At the DFT-LDA level, NiAs-type BaO (space group P63/mmc) (started as P63/mmc) shows a ΔE relative to the B1 phase of -9.59 meV per atom.